decomposition CH3CH(CH3)NCHCHNC(CH2)CH3* → CH3CH(CH3)NCHCNC(CH2)CH3* + H* over Ni-terminated δ-Ni2Si(100), indexed with b < a < c by RPBE//rev-vdW-DF2 → activation barrier from the adsorbed reactant 0.27 eV, energy of the transition state relative to the gas-phase reactant -0.33 eV
Re (P63/mmc), γ-line for a rigid shift of 1/3[-12-10] on the (10-10) plane, εzz = +3% (z ∥ plane normal), enthalpy at the corresponding fixed σzz by LDA on r2SCAN geometries (remark: not checked against measurements) → unstable stacking fault energy (relaxed only along the normal) 729 mJ/m²
BN (F-43m), Si on B's site, charge +1, atom: B with 4 N at 1.54 to 1.57 Å, 2.6 Å from the defect by r2SCAN ΔSCF (remark: such values missed their lab check, which had only other elements) → core-level B 1s binding-energy shift (relative to the perfect crystal) 0.85 eV, initial-state part of the B 1s shift (relative to the perfect crystal) 0.84 eV, final-state (screening) part of the B 1s shift (relative to the perfect crystal) 0.01 eV
non-crystalline In–Ga–Zn oxide with [In]:[Ga]:[Zn] = 4:1:1, O atom (bonded to 2 In and 1 Zn; 3.17 Å from the defect) at interstitial H (charge -1; as H on metal; nearest metals In at 1.8 Å, In at 2.1 Å, Zn at 2.2 Å, Zn at 2.8 Å and Ga at 3.0 Å) by r²SCAN (remark: not checked against measurements; a learned potential made the glass; the structure isn't a minimum in HSE06; usually not the lowest form at this charge; without the cell's charged background, about 0.2 eV higher per unit of positive charge; with the core hole its sign may differ) → initial-state O 1s binding-energy shift (relative to its element's mean in the defect-free film) -0.93 eV, initial-state O 1s binding-energy shift (relative to the same atom without the defect) 0.04 eV